First-principles data

Task: estimate the DFT (r2SCAN) result for orthorhombic BaLa2SnTe2 (Cmcm).
Answer: rigidity modulus 21 GPa and modulus of elasticity 54 GPa

Q: What does r²SCAN+U give for Co3ZrO5 (P21/m)?
A: The formation energy per atom is -2.02 eV/atom.